Calculated properties

transition-state theory on optB88-vdW//r²SCAN+rVV10 run on amorphous SiO2 with 4.1 OH per nm², reaction Ru(tmm)(CO)3 → Ru(tmm)(CO)2* + CO (Ru(tmm)(CO)3 = tricarbonyl(trimethylenemethane)ruthenium) at a full inhibitor layer of trimethoxy(phenyl)silane (bound by SiPh(OMe)3 + H* → SiC8H11O2* + CH4O; 2.1 per nm²), less one molecule per cell,, 1.45 nm² cell, gas at 10 Pa (remark: not checked against measurements; an unconfirmed saddle; one patch of a glass that a learned potential made; the reference layer relaxed to a lower form; the slab has a lower form; with estimated vibrations) finished: log10 k_fwd (k_fwd in s⁻¹, adsorbed reactant) at 250 °C = -4.0
transition-state theory on HSE06-D3(BJ)//r²SCAN+rVV10 run on a-Si3N4 with an areal density of 4.3 per nm² for NH2 and 4.3 per nm² for NH, reaction Ru(tmm)(CO)3 → Ru(tmm)(CO)2* + CO (Ru(tmm)(CO)3 = tricarbonyl(trimethylenemethane)ruthenium) at a full inhibitor layer of hexafluoroacetylacetone (enol) (bound by Hhfac + NH2* → C5HO2F6* + NH3; 1.7 per nm²), A = 1.16 nm², P = 10 Pa (remark: not checked against measurements; an unconfirmed saddle; its edge-sharing tetrahedra may be unusually reactive; one patch of a glass that a learned potential made; the slab has a lower form; with estimated vibrations) finished: log10 k_fwd (k_fwd in s⁻¹, adsorbed reactant) at 250 °C = -10.9
transition-state theory on optB88-vdW//r²SCAN+rVV10 run on Ru(0001) (clean surface), reaction [C4H9S]* + HfCpCl3 → Cl* + [C4H9S]Hf(C5H5)Cl2 (HfCpCl3 = trichloro(cyclopentadienyl)hafnium) at a full inhibitor layer of butanethiol (bound by BuSH → C4H9S* + ½ H2; 5.7 per nm²), less one molecule per cell,, A = 1.57 nm², P = 10 Pa (remark: not checked against measurements; from a constrained structure, not a true saddle; with estimated vibrations) finished: log10 k_fwd (k_fwd in s⁻¹, adsorbed reactant) at 250 °C = -2.8
transition-state theory on optB88-vdW//r²SCAN+rVV10 run on a-HfO2 with a surface OH coverage of 6.7 per nm², reaction Hf(NMe2)4 → HfC8H24N4(H)* (in which the surface's O-H bond parts, with what it took from the surface in brackets; Hf(NMe2)4 = tetrakis(dimethylamido)hafnium) at a full inhibitor layer of 3-hexyne (bound by hexyne + H* → C6H11*; 2.5 per nm²), less one molecule per cell,, A = 1.19 nm², P = 10 Pa (remark: not checked against measurements; an unconfirmed saddle; one patch of a glass that a learned potential made; with estimated vibrations) finished: log10 k_fwd (k_fwd in s⁻¹, adsorbed reactant) at 250 °C = 9.9
transition-state theory on HSE06-D3(BJ)//r²SCAN+rVV10 run on a-Al2O3 with a surface OH coverage of 7.2 per nm², reaction O-[C3H9Si]* + MoF6 → O-MoF5* + [C3H9Si]F at a full inhibitor layer of (dimethylamino)trimethylsilane (bound by SiMe3(NMe2) + H* → SiC3H9* + C2H7N; 2.7 per nm²), less one molecule per cell,, A = 1.11 nm², P = 10 Pa (remark: not checked against measurements; an unconfirmed saddle; one patch of a glass that a learned potential made; the slab has a lower form; with estimated vibrations) finished: log10 k_fwd (k_fwd in s⁻¹, adsorbed reactant) at 400 °C = 3.6